{"compound": "NbNiB2", "space_group": "No. 62", "method": "r²SCAN", "mean phonon frequency ⟨ω⟩ for Nb atoms [1/cm]": 209, "mean phonon frequency ⟨ω⟩ for Ni atoms [1/cm]": 244, "mean phonon frequency ⟨ω⟩ for B atoms [1/cm]": 582}
{"compound": "Ba3Sr3Bi2N2", "space_group": "No. 194", "method": "r2SCAN+rVV10", "mean phonon frequency ⟨ω⟩ for Ba atoms [1/cm]": 86, "mean phonon frequency ⟨ω⟩ for Sr atoms [1/cm]": 101, "mean phonon frequency ⟨ω⟩ for Bi atoms [1/cm]": 60, "mean phonon frequency ⟨ω⟩ for N atoms [1/cm]": 313}